First-principles data

aqueous-phase Si–Br cleavage through H<sub>3</sub>PO<sub>4</sub> attack on a Si(SiH<sub>3</sub>)<sub>3</sub>–Br cluster representing silicon after halogen etching, 3 added explicit waters, c(etchant) = 1 mol/L, along the associative path by ωB97M-V/SMD//B3LYP-D4 (remark: this method missed its lab check) => Gibbs free energy change for forming the intermediate adduct from the separated reactants at 25 °C 6.3 kJ mol⁻¹, ΔG(TS2, Si–Br cleavage + H transfer) vs. separated reactants at 25 °C 14.8 kJ mol⁻¹
rutile TiO2 with 2 Sc for Ti and 1 O vacancy in 24 formula units, lowest arrangement found, stress-free, space group P1, the ideal rutile cell's axes a ≤ b, single domain at 0 K and fixed strain by DFT (LDA) (remark: the same calculation in r2SCAN+rVV10 missed its lab check; the cell is polar, so this may be a frozen ferroelectric's response; undoped rutile TiO2 comes out much too soft) => ⟨ε<sub>s</sub>⟩ 204, static k-value in the a direction 172, static dielectric constant along b 162, ε<sub>c</sub>(0) 280
h-BN (P63/mmc), Al on B's site next to B on N's site, at the measured lattice, charge +2, atom: B with 3 N at 1.53 to 1.67 Å and 1 Al at 2.11 Å, part of the defect by HSE06 ΔSCF on r2SCAN geometries (remark: such values missed their lab check, which had only other elements) => B 1s XPS chemical shift relative to the defect-free host 2.18 eV
reaction chd* → cyclo[CH2CHCHCHCHCH]* + H* on Rh(111) precovered with 11.9 H per nm², 1.01 nm² cell, chd: 1,3-cyclohexadiene by rev-vdW-DF2 (remark: this method missed its lab check on clean surfaces' barriers) => activation energy from the adsorbed reactant 0.49 eV
gaseous GaMe3(thf), name: trimethyl(tetrahydrofuran)gallium by PBE0-D3(BJ)//ωB97X-D3(BJ) (remark: not checked against measurements; the ion is at best metastable) => negative-ion vertical detachment energy (ion made up of loosely held fragments) 0.87 eV
ZrHfO<sub>4</sub> (Pc, no. 7), La<sub>Zr</sub>–La<sub>Zr</sub>, polar orthorhombic phase, Hf and Zr in alternate (001) planes, charge -1, spin 1/2, about C1 symmetry, nucleus: La with 8 O at 2.30 to 2.85 Å, part of the defect, 2.3 Å from the atom with the most spin by hybrid DFT (HSE06) (remark: this charge is never the stable one; the isotropic part lacks core polarization) => smallest-magnitude principal value of the HFC tensor A(¹³⁹La) 55.9 MHz, middle eigenvalue of the ¹³⁹La hyperfine interaction tensor (ordered by absolute value) 56.5 MHz, principal ¹³⁹La hyperfine coupling of largest magnitude 214 MHz
reaction Ni(CH2CHCH2)(Cp)* → Ni(cyclo[CCHCHCHCH])(CH2CHCH2)* + H* on Al/Ni-terminated NiAl(110) precovered with 22.4 Ni per nm², in-plane cell area 0.94 nm² by r2SCAN+rVV10//rev-vdW-DF2 (remark: the same calculation in rev-vdW-DF2 missed its lab check on clean surfaces' barriers; the barrier may be too high, as the path starts above the reactants' lowest state; may include the slab's own magnetism; only an estimate, as no saddle converged) => E<sub>a</sub>,app (from the gas-phase reactant) -2.49 eV
ZnSe (F-43m) with Cu on 3.12% of the Zn sites (6.9×10²⁰ cm⁻³), periodic array of neutral dopants, at the undoped r2SCAN lattice, no spin-orbit coupling by LAK on r2SCAN geometries (remark: not checked against measurements; its carriers are neither clearly free nor bound) => energy shift of the bottom of the conduction band on doping, with the cores of the host atoms lined up 0.037 eV, Bloch character retained by the conduction band edge 100 %, Cu contribution to the conduction band minimum 0.9 %, CBM spin splitting (minority − majority) 0.007 eV
zinc-blende ZnS(110), with one H2S for each top Zn, a third of them split into SH and H, F atom (in F5W; bonded to W; F-W 1.88 Å) of the adsorbed product of the step S-H* + WF6 → S-WF5* + HF, coverage 0.82 per nm² by r2SCAN on r2SCAN+rVV10 geometries (remark: the surface is metastable, as it has a lower form; the product may have lower forms) => net Bader charge of the fluorine atom in the ground state -0.60 e
fluorinated α-Al2O3(0001), with 15.3 bridging F per nm², then modified (O replaced by 2 F: 0.7 per nm²), recoil ejection of AlF from the surface, AlF given 17.78 eV along the outward surface normal as one unit, bound by 3 Al-F bonds, Al 1.63 Å beneath the top atom, 1.37 nm² cell, T = 0 K, one MD run, leaving fragment counted as the kicked atoms and any ligands that stayed on them, without those that detached by r2SCAN molecular dynamics => drag-back force on the escaping fragment at 77.67 fs 1.72 eV/Å, drag-back force on the escaping fragment at 104.21 fs 3.44 eV/Å
C diffusion along the coherent interface of Cu(111) with two sheets of h-BN, commensurate 1:1 interface supercell, rotated 0°, BN strained 0.7%/0.7% by rev-vdW-DF2 (remark: the same calculation in r2SCAN missed its lab check; an idealized interface) => segregation energy from the energetically most favorable site in bulk copper (negative if exothermic) -0.21 eV
HfSiO4 (I41/amd), La on Hf's site next to interstitial H, charge +1, spin 1/2, about C1 symmetry, nucleus: Si with 4 O at 1.61 to 1.66 Å, 2.83 Å from the atom with the most spin by DD-PBE0 on HSE06 geometries (remark: the defect's images may have set the spin's place) => integrated spin magnetization in the atom's Voronoi volume -0.004 electrons
monoclinic HfO<sub>2</sub> (P2<sub>1</sub>/c, no. 14), S<sub>O</sub>–V<sub>O</sub>, O sites: CN = 3 to Hf, d<sub>avg</sub> = 2.08 Å, and CN = 3 to Hf, d<sub>avg</sub> = 2.08 Å, M = 1 μB (q = +1), 0 μB (q = 0), metastable at q = 0 by DFT (r2SCAN) (remark: the host also self-traps holes; such barriers missed their lab check, and real ones can be far lower) => classical hole trapping barrier from configuration-coordinate potential energy curves, defect charge 0 before capture 2.29 eV
rutile GeO2 (P42/mnm), Ba on Ge's site by G₀W₀@r2SCAN + r2SCAN relaxation energies (remark: the host's gap may be too narrow; not converged with the cell's size; not checked against measurements) => acceptor ionization energy (0/-) 1.51 eV, (-/2-) thermodynamic transition level above the valence band edge 2.21 eV
ZrO<sub>2</sub> (P4<sub>2</sub>/nmc, no. 137), tetragonal phase by DFT (r2SCAN) => q<sub>Bader</sub>(O), 4-fold Zr-coordinated site -1.35 e, q<sub>Bader</sub>(Zr), 8-fold O-coordinated site 2.69 e
gas-phase reaction GeH<sub>4</sub> + H<sub>2</sub>O<sub>2</sub> → GeH<sub>3</sub>OOH + H<sub>2</sub> by PBE0-D3(BJ)//ωB97X-D3(BJ) (remark: the same calculation in ωB97M-V missed its lab check on activation energies) => ΔH‡(298 K) relative to separated reactants on the singlet surface 164.5 kJ mol⁻¹